{"compound": "Sn2CuAu", "space_group": "R3", "method": "PBE", "N(E) within ~0.4 eV of E_F [states/eV per atom]": 0.363}
{"compound": "RuAl", "space_group": "R-3m", "system": "under -1.5% of biaxial strain in the (111) plane", "method": "PBE", "N(E) within ~0.4 eV of E_F [states/eV per atom]": 0.711}
{"compound": "HfTi2CN2", "space_group": "P3m1", "method": "LDA", "N(E) within ~0.4 eV of E_F [states/eV per atom]": 0.353}
{"compound": "Ge2SbGaTe5", "space_group": "P3m1", "system": "Si on the Sb site, 1/4 substitution", "method": "LDA", "N(E) within ~0.4 eV of E_F [states/eV per atom]": 0.356}
{"compound": "MoN", "space_group": "P63/mmc", "method": "LAK", "N(E) within ~0.4 eV of E_F [states/eV per atom]": 0.384}
{"compound": "theta-TaN", "space_group": "P-6m2", "method": "LDA", "N(E) within ~0.4 eV of E_F [states/eV per atom]": 0.059}
{"compound": "Ga8CoY2", "space_group": "P4/mmm", "system": "In on the Ga site (site 3 of 3), dopant: In, 12.5%", "method": "PBEsol", "N(E) within ~0.4 eV of E_F [states/eV per atom]": 0.338}
{"compound": "NiBe4Si", "space_group": "F-43m", "system": "Ge on the Si site, 1/8 substitution", "method": "PBE", "remark": "doubtful", "N(E) within ~0.4 eV of E_F [states/eV per atom]": 0.243}
{"compound": "In3NPAs", "space_group": "P3m1", "system": "S on the N site, 1/4 substitution", "method": "PBE", "N(E) within ~0.4 eV of E_F [states/eV per atom]": 0.102}
{"compound": "SrGa2H2", "space_group": "P-3m1", "system": "neutral Ga vacancy, 40-atom cell", "method": "PBEsol", "N(E) within ~0.4 eV of E_F [states/eV per atom]": 0.101}
{"compound": "PdPtSi2(100) slab", "space_group": "Pmn2_1", "system": "3.6 Å thick film", "method": "PBE", "N(E) within ~0.4 eV of E_F [states/eV per atom]": 0.559}
{"compound": "Ag2Sr", "space_group": "Imma", "system": "neutral vacant Sr site, 24-atom simulation cell", "method": "PBEsol", "N(E) within ~0.4 eV of E_F [states/eV per atom]": 0.350}